{"formula": "ZnRuO4", "sg": "P2/c", "case": "(11-1) surface", "xc": "r2SCAN", "specific surface energy [J/m^2]": 0.65}
{"formula": "GaS₄Sc₅", "sg": "I4/m", "case": "(001) slab", "xc": "r2SCAN", "specific surface energy [J/m^2]": 0.72}
{"formula": "Nb₇Zr", "sg": "R3̄m", "case": "(011̄2) slab, another cut of the same face", "xc": "r2SCAN", "specific surface energy [J/m^2]": 2.06}
{"formula": "Li2PdSn", "sg": "F-43m", "case": "(331) surface", "xc": "r2SCAN", "specific surface energy [J/m^2]": 0.87}
{"formula": "Ag₂CaSi₂", "sg": "Pmma", "case": "(112) slab", "xc": "r2SCAN", "specific surface energy [J/m^2]": 0.82}
{"formula": "HfO₃Rb₂", "sg": "Cmce", "case": "(001) slab", "xc": "r2SCAN", "specific surface energy [J/m^2]": 0.34}
{"formula": "Ni₄O₇Si", "sg": "P6₃", "case": "(202̄1) slab", "xc": "r²SCAN+U", "remark": "may be polar", "specific surface energy [J/m^2]": 1.44}
{"formula": "AlB2-type BaGa₂", "sg": "P6/mmm", "case": "(101̄1) slab", "xc": "r²SCAN+rVV10", "specific surface energy [J/m^2]": 0.79}
{"formula": "C₈Nb", "sg": "P6/mmm", "case": "(101̄2) slab", "xc": "LDA", "specific surface energy [J/m^2]": 0.45}
{"formula": "CrO₄Ta", "sg": "P4̄2₁m", "case": "(100) slab", "xc": "r²SCAN+U", "specific surface energy [J/m^2]": 1.48}
{"formula": "AlFO", "sg": "Cmcm", "case": "(010) slab", "xc": "r2SCAN", "specific surface energy [J/m^2]": 1.04}
{"formula": "BeSiZr", "sg": "P6₃/mmc", "case": "(101̄1) slab", "xc": "r2SCAN", "specific surface energy [J/m^2]": 2.34}
{"formula": "Bi₂MnO₆Ti", "sg": "Pm", "case": "(101) slab", "xc": "r²SCAN+U", "specific surface energy [J/m^2]": 0.73}
{"formula": "Ba₂HfTe₄", "sg": "Pbam", "case": "(201) slab", "xc": "r²SCAN+rVV10", "specific surface energy [J/m^2]": 0.37}
{"formula": "As₄Ga₂In₂TeZn", "sg": "P1", "case": "(100) slab", "xc": "r²SCAN+rVV10", "specific surface energy [J/m^2]": 0.85}
{"formula": "CuNi₂Sn₃Zr₃", "sg": "P3m1", "case": "(011̄2) slab, spin-paired calculation", "xc": "r2SCAN", "specific surface energy [J/m^2]": 1.78}
{"formula": "BS", "sg": "R3m", "case": "(112̄0) slab", "xc": "r²SCAN+rVV10", "specific surface energy [J/m^2]": 1.41}
{"formula": "PdScTe", "sg": "F4̄3m", "case": "(110) slab", "xc": "r2SCAN", "specific surface energy [J/m^2]": 0.48}
{"formula": "Cl₅SmTl₂", "sg": "Pnma", "case": "(100) slab", "xc": "r²SCAN+rVV10", "specific surface energy [J/m^2]": 0.27}
{"formula": "ordered W₀.₇₅Mo₀.₂₅AlB", "sg": "Amm2", "case": "(106) slab", "xc": "r2SCAN", "specific surface energy [J/m^2]": 2.45}
{"formula": "ZrNb2C3", "sg": "P4/nmm", "case": "(110) surface", "xc": "r2SCAN", "specific surface energy [J/m^2]": 1.49}
{"formula": "BiGa₃InKNa₃Sb₁₅", "sg": "Pm", "case": "(100) slab", "xc": "r²SCAN+rVV10", "remark": "may be polar", "specific surface energy [J/m^2]": 0.57}
{"formula": "BeTe₂Zn", "sg": "Pna2₁", "case": "(320) slab", "xc": "r2SCAN", "specific surface energy [J/m^2]": 0.32}
{"formula": "CsAgSe", "sg": "Cmcm", "case": "(100) surface", "xc": "r²SCAN+rVV10", "specific surface energy [J/m^2]": 0.24}
{"formula": "ordered Ti₂NbGa₀.₅Al₀.₅H", "sg": "C2", "case": "(110) slab", "xc": "r2SCAN", "specific surface energy [J/m^2]": 2.10}
{"formula": "In₃P₄Tl", "sg": "P4̄3m", "case": "(110) slab", "xc": "r²SCAN+rVV10", "specific surface energy [J/m^2]": 0.79}
{"formula": "CFeMn₂", "sg": "P2₁/c", "case": "(101̄) slab", "xc": "r2SCAN", "specific surface energy [J/m^2]": 2.08}
{"formula": "AlAuS₂", "sg": "I4̄2d", "case": "(211) slab", "xc": "r2SCAN", "remark": "perhaps lowered by a distortion", "specific surface energy [J/m^2]": 0.26}
{"formula": "CrCuTe₂", "sg": "P3̄m1", "case": "(0001) slab", "xc": "r2SCAN", "specific surface energy [J/m^2]": 0.21}
{"formula": "post-perovskite CaIrO₃", "case": "(130) slab", "xc": "r2SCAN", "specific surface energy [J/m^2]": 1.37}
{"formula": "AlGa₂Li₄", "sg": "R3̄m", "case": "(011̄2) slab", "xc": "r2SCAN", "specific surface energy [J/m^2]": 0.64}
{"formula": "ZrSnO4", "sg": "Pmmm", "case": "(100) surface", "xc": "r2SCAN", "specific surface energy [J/m^2]": 1.27}